Calculated properties

When a substitutional P impurity at the Si site in a sheet of silicon carbide (doped with 4.17% phosphorus) is calculated with WC, the E_vac − E_VBM is 3.1 eV.